First-principles data

According to EAM (force field), Pt3Au2Cu in C2/m, monoclinic (remark: without LO-TO splitting) has a highest Γ-point phonon frequency of 194 cm⁻¹.

According to r2SCAN+D3(BJ), a 2D form of ordered W0.5Mo0.5Se2 in C2/m, monoclinic (number of layers: 2) has an energy of cleavage of 0.47 J/m^2.